First-principles data

r²SCAN run on monoclinic ordered Sn0.25Si0.75 in Cm, no. 8, +3% biaxial strain in the (001) plane, other dimensions held finished: theoretical smallest direct gap = 0.801 eV
GGA-PBEsol run on tetragonal ordered Ga0.5Al0.5As in I-42d, no. 122, on the lattice of GaAlP2 finished: theoretical smallest direct gap = 1.120 eV
r²SCAN run on trigonal ordered Cs1.5Rb0.5NaAs in P3m1, no. 156 finished: theoretical smallest direct gap = 0.657 eV
PBE0 run on Li2BaSrAs2 in P-3m1, on the lattice of Li2BaSrP2 finished: theoretical smallest direct gap = 2.312 eV
HSE run on Sn8S3SeTe4 in R-3m, on the lattice of Pb8S3SeTe4 finished: theoretical smallest direct gap = 0.251 eV
r2SCAN-L run on Na2TlAsSe4 in I-42m finished: theoretical smallest direct gap = 1.437 eV
B3PW91 run on ScGaN2 in R3m finished: theoretical smallest direct gap = 3.694 eV
MGGAC run on trigonal Mg2In2S2Se3 in P-3m1, no. 164 finished: theoretical smallest direct gap = 1.895 eV
HSE run on rhombohedral ordered ZnSn0.5Si0.5O3 in R3, no. 146 finished: theoretical smallest direct gap = 4.051 eV
r²SCAN run on zinc metasilicate ilmenite, -2.25% uniaxial strain along [1-100] finished: theoretical smallest direct gap = 4.916 eV
HSE03 run on trigonal LiInTe2 (lithium indium telluride) in P3m1, no. 156 finished: theoretical smallest direct gap = 1.398 eV; vs expt.: LiInTe2 (tetragonal, I-42d): band gap 1.5 eV (direct)
B3LYP run on monoclinic GaAl2N2P in Cm, no. 8, -1.2% biaxial strain in the (100) plane finished: theoretical smallest direct gap = 1.460 eV